Computed values

crystal  case  method  remark  result
undercoordinated C atom substituting for Si in the topmost layer and bonded only to three C near the boundary between SiO2 and the polar faces of 4H-SiC (model 4)  0.9 Å into the 4H-SiC from interface 1, the Si face, (0001), of 4H-SiC against SiO2, total charge 0, reaction: C• + H2S → C-SH + H  r2SCAN  one path at one site in one model; the released atom ends up bonded, not free; not checked against measurements  forward barrier 1.03 eV; reverse barrier 2.30 eV; reaction energy (final less initial state) -1.27 eV
an N dangling bond (backed by two Si) near the interface of SiO2 on Si3N4  4.9 Å into the amorphous Si3N4 from interface 1, total charge 0, reaction: N-H → bare N + H on a nearby anion  HSE06  one path at one site in one model; not checked against measurements  forward barrier 2.09 eV; reverse barrier 0.37 eV; reaction energy (final less initial state) 1.72 eV
near-interfacial V_O in an amorphous HfO2/InGaZnO4 bilayer, both layers amorphous  0.5 Å into the amorphous InGaZnO4 from interface 2, total charge 0, reaction: the O vacancy + H2 → 2 H on its cations  r2SCAN  one path at one site in one model; the H2 is bound to the site; the start is hardly a minimum; the reactants have a lower arrangement; not checked against measurements  forward barrier 0.02 eV; reaction energy (final less initial state) -0.60 eV
N dangling bond (backed by two Si) near the interface of Si2N2O on Si(001)  4.6 Å into the amorphous Si2N2O from interface 1, total charge 0, reaction: N-H → bare N + H on a nearby anion  HISS  one path at one site in one model; not checked against measurements  forward barrier 3.02 eV; reverse barrier 0.97 eV; reaction energy (final less initial state) 2.06 eV
near-interfacial V_O in an amorphous Al2O3/In3GaZn2O8 bilayer, both layers amorphous  5.1 Å into the amorphous Al2O3 from interface 2, total charge 0, reaction: the O vacancy + H2 → 2 H on its cations  RPBE  one path at one site in one model; not checked against measurements  forward barrier 0.97 eV; reverse barrier 1.33 eV; reaction energy (final less initial state) -0.35 eV
host O atom near the interface of a-HfO2 on a-In2O3  1.6 Å into the amorphous In2O3 from interface 2, total charge +1, reaction: O-H → H on another O, sought towards the channel's middle  HSE06  one path at one site in one model; the reactants have a lower arrangement; not checked against measurements  forward barrier 0.42 eV; reaction energy (final less initial state) -0.16 eV
near-interface Si dangling bond backed by three N, Si3N4 on the polar faces of GaN  1.0 Å into the amorphous Si3N4 from interface 2, the N face, (000-1), of GaN against Si3N4, total charge 0, reaction: Si• + HF → Si-F + H  r2SCAN  one path at one site in one model; the released atom ends up bonded, not free; not checked against measurements  forward barrier 0.27 eV
host O atom near the interface of a-Al2O3 on a-InGa3Zn2O8  3.1 Å into the amorphous Al2O3 from interface 2, total charge +1, reaction: O-H → H on another O, sought towards the channel's middle  HISS  one path at one site in one model; not checked against measurements  forward barrier 0.30 eV; reverse barrier 0.35 eV; reaction energy (final less initial state) -0.05 eV
near-interfacial V_O in an amorphous ZrO2/SiO2 bilayer, both layers amorphous  0.3 Å into the amorphous ZrO2 from interface 1, total charge +2, reaction: H in the O vacancy + H on a nearby anion → the vacancy + H2  r2SCAN  one path at one site in one model; the reactants have a lower arrangement; not checked against measurements  forward barrier 1.69 eV; reaction energy (final less initial state) 0.06 eV
SiO2 on Si(001), model 3  Si dangling bond (backed by three Si, a centre of the Pb family) near the interface, 0.9 Å into the Si from interface 1, total charge 0, reaction: Si• + H2 → Si-H + H  r²SCAN+rVV10  one path at one site in one model; the released atom ends up bonded, not free; the same calculation in HSE06 missed its lab check  forward barrier 1.14 eV; reverse barrier 0.65 eV; reaction energy (final less initial state) 0.48 eV
near-interface O vacancy in Al2SiO5/GaN(0001)  5.0 Å into the amorphous Al2SiO5 from interface 1, the Ga face, (0001), of GaN against Al2SiO5, total charge +1, reaction: H in the O vacancy → the vacancy + H on a nearby anion  r2SCAN  one path at one site in one model; not checked against measurements  forward barrier 2.49 eV
Si dangling bond (back-bonded to two Ge and one Si) near the HfO2/SiO2/Si0.75Ge0.25(001) interface with Si0.75Ge0.25 strained to Si  0.6 Å into the Si0.75Ge0.25 from interface 4, the lower (001) face of Si0.75Ge0.25 against SiO2, total charge 0, reaction: Si• + H2O → Si-OH + H  r²SCAN+rVV10  one path at one site in one model; the released atom ends up bonded, not free; may include a change elsewhere in the stack; not checked against measurements  forward barrier 1.12 eV; reverse barrier 1.21 eV; reaction energy (final less initial state) -0.09 eV
an O vacancy near the interface of HfO2/SiO2 on Si(001)  0.3 Å into the Si from interface 1, the upper (001) face of Si against SiO2, total charge 0, reaction: Si-Si + H2 → Si-H + H-Si  HISS  one path at one site in one model; not checked against measurements  forward barrier 2.54 eV; reverse barrier 1.76 eV; reaction energy (final less initial state) 0.78 eV
SiO2 on fully strained Si0.75Ge0.25(001) (a_∥ = a_Si)  Si dangling bond (backed by two Si and one Ge, a centre of the Pb family) near the interface, 0.9 Å into the Si0.75Ge0.25 from interface 1, total charge +1, reaction: Si-H + H in a bond of the channel → bare Si + H2  HSE06  one path at one site in one model; the reactants have a lower arrangement; this method missed its lab check  forward barrier 0.90 eV; reaction energy (final less initial state) 0.29 eV
Ga dangling bond (two As and one O neighbours) near the interface of Al2O3 on Ga-terminated GaAs(001)  0.5 Å into the GaAs from interface 2, the lower cation-terminated (001) face of GaAs against Al2O3, total charge 0, reaction: Ga-H → bare Ga + H in a nearby bond  r2SCAN  one path at one site in one model; not checked against measurements  forward barrier 2.50 eV; reverse barrier 0.24 eV; reaction energy (final less initial state) 2.26 eV
near-interface O vacancy in a-Al2O3/β-Ga2O3(-201)  1.1 Å into the amorphous Al2O3 from interface 1, total charge 0, reaction: the O vacancy + H2 → 2 H on its cations  r²SCAN+rVV10  one path at one site in one model; not checked against measurements  forward barrier 0.39 eV; reverse barrier 2.59 eV; reaction energy (final less initial state) -2.20 eV